Formula & Symmetry & Functional & Remark & Top optical phonon [cm⁻¹] \\
\hline
Cu$_5$Co$_3$ & Im-3m & DFT (PBEsol) & without LO-TO splitting & 290 \\